Relaxed structures from a DFT study of interstitial H at the Zn core of the 30° Shockley partial in ZnTe (F-43m)

They can include metastable forms and reference structures, such as a clean host or a free molecule. Learned potentials proposed many of the starting structures, and made any amorphous part.

The defect in the dipole's cell (HTe288Zn288, charge -2, net moment 1 μB), relaxed in r2SCAN:
577
Lattice="23.1802 -21.2111 1.0321 21.8721 21.2111 -1.1864 0 0 17.2967" pbc="T T T"
Te 11.875 10.121 -0.571
Zn 29.398 11.063 -0.526
Te 29.392 13.69 -0.487
Te 16.929 6.585 -0.393
Te 24.461 6.616 -0.363
Zn 19.426 7.471 -0.357
Zn 26.945 7.512 -0.434
Te 19.413 10.124 -0.38
Te 26.913 10.153 -0.436
Zn 14.384 10.994 -0.445
Zn 21.91 11.016 -0.378
Te 14.413 13.658 -0.422
Zn 24.422 14.565 -0.38
Te 21.923 13.664 -0.345
Zn 16.924 14.536 -0.349
Te 24.462 17.209 -0.301
Zn 19.498 18.091 -0.241
Zn 22.238 0.436 -0.099
Zn 14.731 0.344 -0.005
Zn 19.901 -3.096 0.1
Zn 27.449 -3.089 0.115
Te 17.427 -3.984 0.169
Te 32.582 -3.888 0.235
Te 15.007 -7.519 0.359
Zn 32.571 -6.568 0.355
Zn 12.473 -3.081 0.356
Zn 10.017 -6.631 0.595
Te 10 -4.024 0.647
Zn 35.119 -3.126 0.683
Te 40.164 -4.02 0.778
Zn 5.09 -3.085 0.817
Te 42.826 -0.463 0.938
Te 5.183 -0.437 0.937
Zn 40.358 0.444 1.021
Zn 2.738 0.461 1.042
Te 35.386 -0.457 1.06
Te 40.547 3.093 1.217
Zn 5.515 3.979 1.283
Zn 35.689 4.073 1.369
Te 35.671 6.696 1.425
Zn 33.17 0.726 1.536
Zn 8.107 7.476 1.482
Te 10.688 2.976 1.566
Te 33.176 3.284 1.601
Zn 30.67 7.567 1.608
Te 30.652 10.195 1.623
Zn 13.17 3.902 1.716
Te 13.151 6.576 1.669
Te 28.198 6.643 1.729
Te 15.651 10.117 1.725
Zn 25.66 11.036 1.733
Zn 28.155 14.586 1.687
Zn 28.247 4.005 1.784
Te 20.702 6.605 1.812
Zn 15.654 7.454 1.756
Zn 23.193 7.493 1.796
Te 23.167 10.139 1.781
Zn 18.154 10.999 1.78
Te 18.178 13.653 1.809
Te 25.662 13.677 1.769
Zn 20.68 14.546 1.824
Te 18.285 3.071 1.869
Te 25.788 3.086 1.879
Zn 20.77 3.955 1.886
Te 20.734 17.195 1.905
Zn 23.238 18.105 1.876
Te 30.948 -0.442 2.015
Zn 11.169 0.302 1.982
Zn 25.978 0.443 2.03
Te 23.505 -0.451 2.076
Zn 18.494 0.428 2.081
Zn 23.661 -3.096 2.247
Te 16.047 -0.473 2.161
Te 26.154 -18.1 2.294
Zn 21.175 -17.216 2.335
Te 21.175 -3.978 2.27
Te 28.739 -3.959 2.315
Zn 16.165 -3.108 2.335
Te 21.249 -14.567 2.404
Te 28.755 -14.571 2.407
Zn 23.754 -13.68 2.382
Te 23.777 -11.028 2.4
Zn 18.778 -10.145 2.439
Zn 26.283 -10.148 2.415
Te 18.751 -7.506 2.413
Te 26.274 -7.493 2.374
Zn 21.239 -6.622 2.36
Zn 28.782 -6.62 2.422
Zn 31.259 -3.099 2.361
Zn 16.296 -13.66 2.494
Te 31.302 -11.06 2.501
Te 16.286 -11.027 2.523
Te 33.821 -7.494 2.548
Zn 13.754 -6.651 2.536
Te 13.714 -4.032 2.486
Zn 33.809 -10.173 2.605
Zn 11.281 -10.152 2.688
Te 11.266 -7.531 2.729
Zn 36.339 -6.648 2.765
Te 36.382 -3.984 2.864
Zn 8.807 -3.099 2.852
Zn 38.915 -3.121 2.943
Te 6.305 -3.996 2.953
Te 8.861 -0.474 3.088
Zn 6.441 0.485 3.092
Zn 44.082 0.451 3.103
Te 1.489 -0.45 3.19
Te 39.065 -0.461 3.161
Zn 36.601 0.483 3.308
Te 6.776 3.114 3.449
Zn 39.325 3.998 3.393
Te 36.826 3.122 3.528
Zn 9.366 3.925 3.64
Zn 34.421 7.559 3.614
Te 9.353 6.595 3.669
Zn 31.909 4.081 3.811
Te 31.922 6.707 3.761
Zn 11.873 7.447 3.812
Te 11.881 10.128 3.757
Zn 29.392 11.076 3.791
Te 29.389 13.7 3.835
Te 14.508 3.051 3.934
Te 16.935 6.593 3.935
Zn 26.937 7.517 3.897
Te 19.415 10.126 3.945
Te 26.91 10.158 3.888
Zn 14.389 10.999 3.878
Zn 21.913 11.016 3.948
Te 14.418 13.661 3.894
Zn 24.424 14.565 3.944
Te 29.482 3.123 3.959
Zn 16.997 3.938 4.016
Zn 24.524 3.974 4.033
Te 24.454 6.618 3.96
Zn 19.432 7.474 3.97
Te 21.925 13.664 3.979
Zn 16.928 14.537 3.971
Te 24.463 17.208 4.02
Te 22.048 3.08 4.062
Zn 19.502 18.09 4.078
Te 27.224 -0.449 4.218
Zn 22.224 0.436 4.215
Zn 29.679 0.5 4.153
Te 12.355 -0.497 4.311
Te 19.763 -0.459 4.253
Zn 14.788 0.424 4.314
Te 24.935 -3.975 4.429
Zn 19.903 -3.101 4.423
Zn 27.433 -3.095 4.45
Te 22.407 -18.11 4.484
Zn 24.922 -17.213 4.466
Te 24.998 -14.561 4.54
Te 22.5 -7.503 4.528
Zn 24.998 -6.624 4.525
Te 17.433 -3.994 4.496
Te 17.512 -14.569 4.645
Zn 20.008 -13.682 4.575
Zn 27.518 -13.689 4.572
Te 20.022 -11.035 4.597
Te 27.541 -11.028 4.583
Zn 22.519 -10.151 4.561
Te 30.062 -7.491 4.603
Zn 17.489 -6.63 4.579
Te 32.589 -3.894 4.587
Zn 12.456 -3.107 4.638
Zn 15.032 -10.158 4.699
Zn 30.059 -10.164 4.657
Te 15.01 -7.53 4.688
Zn 32.569 -6.573 4.686
Te 12.535 -11.024 4.833
Zn 10.022 -6.646 4.914
Te 10.003 -4.032 4.985
Zn 35.128 -3.039 5.031
Te 40.169 -4.021 5.09
Zn 5.093 -3.089 5.135
Te 42.828 -0.464 5.248
Te 5.192 -0.441 5.245
Zn 40.361 0.441 5.315
Te 35.234 -0.396 5.424
Zn 10.046 0.304 5.409
Zn 2.746 0.461 5.358
Te 40.547 3.089 5.533
Zn 5.531 3.974 5.624
Zn 35.632 4.065 5.729
Te 10.585 2.969 5.808
Te 35.665 6.69 5.758
Zn 8.116 7.457 5.841
Zn 30.652 7.594 5.92
Te 30.646 10.216 5.938
Te 33.152 3.241 5.959
Te 13.127 6.524 5.995
Te 15.642 10.101 6.048
Zn 28.146 14.579 6.017
Zn 13.135 3.821 6.05
Zn 28.243 4.002 6.14
Te 20.706 6.603 6.139
Te 28.191 6.644 6.053
Zn 15.629 7.431 6.082
Zn 23.196 7.49 6.127
Te 23.167 10.136 6.107
Zn 18.146 10.991 6.104
Zn 25.659 11.032 6.061
Te 18.175 13.648 6.132
Te 25.656 13.672 6.095
Zn 20.678 14.544 6.148
Te 18.294 3.07 6.201
Te 25.777 3.09 6.203
Zn 20.777 3.954 6.218
Te 20.735 17.195 6.228
Zn 23.241 18.105 6.2
Te 30.885 -0.447 6.334
Zn 25.923 0.447 6.342
Te 23.465 -0.458 6.395
Zn 18.504 0.425 6.403
Te 16.054 -0.466 6.479
Te 26.164 -18.101 6.619
Te 21.166 -3.984 6.597
Te 28.718 -3.973 6.641
Zn 16.154 -3.106 6.646
Zn 23.651 -3.101 6.574
Zn 21.172 -17.217 6.655
Te 21.246 -14.57 6.727
Te 28.76 -14.576 6.739
Zn 23.75 -13.683 6.704
Te 23.772 -11.032 6.723
Zn 26.277 -10.154 6.738
Te 18.747 -7.51 6.741
Te 26.265 -7.501 6.698
Zn 21.234 -6.627 6.686
Zn 28.771 -6.628 6.745
Zn 31.222 -3.077 6.682
Zn 16.288 -13.666 6.824
Te 31.305 -11.072 6.838
Zn 18.775 -10.149 6.766
Te 13.7 -4.014 6.802
Zn 33.174 0.735 6.827
Te 16.284 -11.032 6.851
Zn 33.808 -10.175 6.931
Te 33.826 -7.5 6.872
Zn 13.752 -6.632 6.85
Zn 11.28 -10.144 7.013
Te 11.266 -7.522 7.057
Zn 36.345 -6.654 7.08
Te 36.404 -3.996 7.165
Zn 8.768 -3.061 7.157
Te 6.287 -4.007 7.278
Zn 38.934 -3.127 7.262
Zn 6.48 0.396 7.415
Zn 44.083 0.45 7.419
Te 8.874 -0.507 7.546
Te 39.125 -0.476 7.463
Te 1.495 -0.45 7.509
Zn 36.657 0.41 7.552
Zn 39.318 3.988 7.711
Te 6.762 3.06 7.787
Te 36.84 3.076 7.83
Zn 34.416 7.571 7.938
Zn 9.352 3.794 7.986
Te 9.362 6.515 8.011
Zn 31.914 4.18 8.096
Te 31.898 6.781 8.077
Zn 11.862 7.435 8.131
Te 11.877 10.117 8.079
Zn 29.393 11.072 8.122
Zn 26.942 7.514 8.228
Te 26.911 10.155 8.215
Zn 14.385 10.993 8.199
Te 14.416 13.656 8.215
Te 29.39 13.697 8.161
Te 14.492 3.012 8.262
Te 29.502 3.101 8.273
Zn 16.97 3.925 8.332
Te 16.93 6.585 8.256
Te 24.458 6.615 8.29
Zn 19.428 7.47 8.293
Te 19.413 10.123 8.269
Zn 21.911 11.015 8.272
Te 21.923 13.664 8.304
Zn 16.927 14.533 8.295
Zn 24.422 14.565 8.27
Te 24.461 17.209 8.348
Zn 29.553 0.43 8.429
Te 22.053 3.078 8.395
Zn 24.531 3.968 8.37
Zn 19.502 18.09 8.402
Te 12.339 -0.551 8.508
Te 27.12 -0.466 8.533
Te 19.762 -0.456 8.588
Zn 14.735 0.344 8.644
Zn 22.228 0.435 8.558
Zn 19.897 -3.098 8.75
Te 22.404 -18.111 8.805
Zn 24.919 -17.215 8.785
Te 17.424 -3.985 8.818
Te 24.92 -3.988 8.754
Zn 27.415 -3.102 8.774
Te 24.995 -14.562 8.862
Zn 20.006 -13.687 8.899
Zn 27.511 -13.684 8.893
Te 20.02 -11.041 8.921
Te 27.539 -11.025 8.906
Zn 22.517 -10.157 8.886
Te 22.494 -7.51 8.853
Te 30.062 -7.483 8.924
Zn 17.486 -6.622 8.905
Zn 24.991 -6.634 8.851
Te 32.6 -3.896 8.886
Te 17.512 -14.577 8.968
Zn 30.055 -10.15 8.976
Zn 15.032 -10.146 9.022
Te 15.006 -7.518 9.007
Zn 32.574 -6.572 9.004
Zn 12.474 -3.08 9.005
Te 12.537 -11.013 9.157
Zn 10.017 -6.628 9.243
Te 10.001 -4.022 9.296
Zn 35.148 -3.09 9.326
Te 40.172 -4.025 9.418
Zn 5.09 -3.087 9.466
Te 42.839 -0.464 9.571
Te 5.182 -0.439 9.585
Zn 40.373 0.444 9.637
Zn 33.087 0.717 9.556
Te 35.421 -0.464 9.735
Zn 2.736 0.46 9.689
Te 40.546 3.091 9.856
Zn 5.515 3.978 9.932
Zn 35.638 4.044 9.999
Te 35.667 6.678 10.069
Zn 8.107 7.476 10.131
Te 10.688 2.976 10.215
Te 33.147 3.266 10.201
Te 13.152 6.575 10.319
Zn 30.653 7.595 10.267
Te 30.646 10.217 10.275
Zn 28.155 14.585 10.34
Zn 13.171 3.902 10.365
Zn 28.274 3.982 10.441
Te 28.198 6.632 10.381
Zn 15.654 7.455 10.404
Zn 23.195 7.492 10.45
Te 15.65 10.118 10.372
Te 23.168 10.139 10.431
Zn 18.153 11 10.428
Zn 25.661 11.037 10.386
Te 25.661 13.678 10.42
Te 30.903 -0.431 10.529
Te 18.286 3.071 10.521
Te 25.797 3.087 10.536
Zn 20.772 3.954 10.542
Te 20.703 6.605 10.464
Te 18.176 13.655 10.458
Zn 20.678 14.548 10.472
Zn 23.236 18.106 10.525
Zn 11.169 0.302 10.631
Te 20.731 17.197 10.555
Te 23.483 -0.454 10.74
Zn 18.499 0.428 10.738
Zn 25.949 0.444 10.715
Te 16.05 -0.472 10.814
Te 26.154 -18.101 10.944
Te 21.167 -3.982 10.921
Zn 23.652 -3.098 10.902
Zn 21.171 -17.218 10.979
Zn 23.753 -13.683 11.029
Te 23.775 -11.031 11.048
Te 26.27 -7.498 11.022
Zn 21.235 -6.625 11.011
Te 28.729 -3.963 10.957
Zn 16.167 -3.107 10.985
Zn 31.23 -3.039 10.956
Te 21.249 -14.57 11.051
Te 28.754 -14.572 11.056
Zn 16.284 -13.667 11.142
Zn 26.281 -10.151 11.063
Zn 18.774 -10.149 11.089
Te 18.747 -7.509 11.063
Zn 28.776 -6.618 11.068
Te 13.716 -4.03 11.135
Te 31.303 -11.06 11.15
Te 16.284 -11.032 11.171
Te 33.825 -7.495 11.196
Zn 13.755 -6.648 11.185
Zn 33.809 -10.172 11.254
Zn 11.28 -10.146 11.338
Te 11.266 -7.525 11.378
Zn 36.348 -6.662 11.406
Te 36.408 -4.006 11.492
Zn 8.807 -3.099 11.501
Te 6.304 -3.996 11.603
Zn 38.933 -3.124 11.587
Te 8.86 -0.473 11.736
Zn 6.438 0.484 11.742
Zn 44.077 0.451 11.749
Te 39.138 -0.47 11.788
Te 1.485 -0.449 11.838
Zn 36.673 0.438 11.943
Zn 39.31 3.991 12.032
Te 6.775 3.113 12.098
Te 36.825 3.098 12.147
H 32.971 0.772 12.155
Zn 34.42 7.563 12.248
Zn 9.365 3.925 12.288
Te 9.352 6.595 12.318
Zn 31.966 4.091 12.442
Te 31.923 6.72 12.392
Te 11.881 10.129 12.406
Zn 11.873 7.448 12.461
Zn 26.944 7.513 12.545
Te 26.912 10.155 12.539
Zn 14.389 10.997 12.527
Zn 29.393 11.075 12.452
Te 14.418 13.658 12.545
Te 29.39 13.7 12.49
Te 14.507 3.051 12.583
Te 29.536 3.092 12.597
Te 16.934 6.595 12.584
Te 24.459 6.617 12.613
Zn 19.431 7.476 12.619
Te 19.414 10.128 12.595
Zn 21.912 11.018 12.597
Te 21.923 13.666 12.628
Zn 16.927 14.537 12.623
Zn 24.422 14.567 12.594
Te 22.054 3.08 12.717
Zn 16.996 3.94 12.665
Zn 24.534 3.971 12.686
Te 24.46 17.21 12.67
Zn 19.5 18.091 12.73
Zn 29.763 0.439 12.775
Te 19.77 -0.456 12.913
Te 27.262 -0.441 12.862
Zn 22.233 0.437 12.888
Te 12.354 -0.497 12.96
Zn 14.788 0.424 12.964
Te 22.403 -18.109 13.131
Zn 24.919 -17.213 13.114
Te 17.435 -3.992 13.147
Te 24.94 -3.972 13.076
Zn 19.905 -3.099 13.076
Zn 27.436 -3.081 13.092
Te 24.999 -14.56 13.188
Zn 20.008 -13.683 13.221
Zn 27.518 -13.686 13.22
Te 20.024 -11.035 13.245
Te 27.543 -11.025 13.232
Zn 22.52 -10.15 13.209
Te 22.503 -7.502 13.176
Te 30.068 -7.483 13.246
Zn 17.491 -6.628 13.229
Zn 25 -6.62 13.173
Te 32.597 -3.867 13.196
Te 17.514 -14.573 13.288
Zn 15.034 -10.155 13.346
Zn 30.061 -10.156 13.304
Te 15.012 -7.527 13.336
Zn 32.572 -6.545 13.322
Zn 12.456 -3.106 13.287
Te 12.538 -11.02 13.479
Zn 10.022 -6.645 13.564
Te 10.002 -4.031 13.634
Te 40.168 -4.02 13.747
Zn 35.153 -3.09 13.651
Zn 33.175 0.751 13.694
Zn 5.091 -3.089 13.785
Te 42.836 -0.463 13.905
Te 5.187 -0.44 13.895
Zn 40.369 0.441 13.972
Zn 2.74 0.462 14.008
Te 35.458 -0.474 14.087
Zn 10.045 0.304 14.058
Te 40.544 3.092 14.177
Zn 5.529 3.975 14.273
Zn 35.659 4.08 14.33
Te 35.679 6.702 14.392
Te 10.584 2.97 14.457
Zn 8.116 7.46 14.489
Te 33.2 3.241 14.581
Te 13.126 6.525 14.644
Zn 30.673 7.571 14.569
Te 30.653 10.199 14.594
Zn 13.134 3.822 14.698
Zn 28.272 3.988 14.736
Te 28.205 6.634 14.698
Zn 15.628 7.433 14.731
Te 15.641 10.102 14.699
Zn 25.659 11.032 14.708
Te 25.656 13.672 14.743
Zn 28.146 14.579 14.669
Te 18.294 3.071 14.849
Te 20.705 6.606 14.787
Zn 23.196 7.492 14.773
Te 23.166 10.138 14.755
Zn 18.145 10.993 14.754
Te 18.172 13.65 14.784
Zn 20.676 14.546 14.798
Te 25.801 3.086 14.851
Zn 20.777 3.956 14.864
Te 20.732 17.197 14.881
Zn 23.238 18.106 14.85
Te 31.079 -0.379 14.969
Zn 25.99 0.441 15.003
Te 16.053 -0.465 15.129
Te 23.513 -0.449 15.056
Zn 18.502 0.427 15.055
Te 21.178 -3.976 15.247
Zn 23.664 -3.093 15.223
Te 26.162 -18.1 15.268
Zn 21.17 -17.216 15.302
Te 26.278 -7.488 15.344
Zn 21.242 -6.62 15.335
Te 28.75 -3.947 15.276
Zn 16.154 -3.106 15.295
Zn 31.247 -3.009 15.284
Te 21.249 -14.567 15.374
Te 28.759 -14.574 15.387
Zn 23.753 -13.678 15.352
Te 23.778 -11.026 15.371
Zn 18.781 -10.142 15.413
Zn 26.283 -10.143 15.385
Te 18.754 -7.503 15.39
Zn 28.785 -6.605 15.386
Zn 16.3 -13.658 15.465
Te 31.305 -11.069 15.485
Te 16.292 -11.025 15.497
Te 33.821 -7.49 15.515
Zn 13.752 -6.633 15.499
Te 13.7 -4.015 15.451
Zn 33.805 -10.167 15.578
Zn 11.282 -10.147 15.658
Te 11.267 -7.524 15.706
Zn 36.345 -6.665 15.736
Te 36.4 -4.009 15.825
Zn 8.767 -3.061 15.805
Te 6.287 -4.007 15.928
Zn 38.926 -3.126 15.918
Te 39.132 -0.47 16.137
Zn 6.479 0.396 16.062
Zn 44.078 0.45 16.079
Te 8.872 -0.506 16.195
Te 1.491 -0.448 16.163
Zn 36.688 0.487 16.221
Te 6.761 3.061 16.434
Zn 39.341 4 16.362
Te 36.849 3.123 16.475
Zn 9.352 3.795 16.633
Zn 34.426 7.564 16.572
Zn 31.924 4.101 16.714
Te 9.361 6.516 16.659
Te 31.925 6.72 16.725
Zn 11.861 7.438 16.779
Te 14.49 3.012 16.909
Te 29.504 3.12 16.926
Te 22.056 3.08 17.038
Zn 16.968 3.926 16.979
Zn 24.534 3.97 17.002
Zn 29.721 0.484 17.06
Te 12.335 -0.553 17.155
Te 19.77 -0.453 17.233
Te 27.26 -0.443 17.186
Zn 24.917 -17.214 17.434
Te 24.949 -3.969 17.401
Te 22.401 -18.109 17.455
Te 24.995 -14.56 17.51
Zn 20.015 -13.678 17.547
Zn 27.511 -13.682 17.541
Zn 22.525 -10.147 17.534
Te 22.507 -7.499 17.5
Zn 25.005 -6.619 17.496
Te 17.521 -14.567 17.615
Te 20.028 -11.032 17.569
Te 27.54 -11.021 17.554
Zn 30.055 -10.147 17.624
Te 30.062 -7.478 17.57
Zn 17.488 -6.621 17.552
Zn 15.033 -10.148 17.668
Te 12.538 -11.019 17.803
